Computed values

Within PET-OMAD-S (machine-learned potential), tetragonal Sc$_{4}$BAs$_{2}$ (I4/mmm, no. 139) (remark: without LO-TO splitting) is found to have a highest zone-center phonon of 644 cm⁻¹.
orthorhombic VSn$_{2}$TaO$_{8}$ (Immm, no. 71) was studied in DFT-PBEsol (remark: without LO-TO splitting), where its highest zone-center phonon equals 775 cm⁻¹.